DFT results

Experimentally, U3Si (I4/mcm) has a formation enthalpy of -22 kcal/mol (298 K). According to r2SCANh, U3Si (I4/mcm) has a heat of formation of -0.3 eV atom⁻¹. In experiments on Mg4Nb2O9 (P-3c1), the static permittivity is 11 (ceramic, microwave frequency). According to BLYP, Mg4Nb2O9 (P-3c1) has a static dielectric constant κ of 15.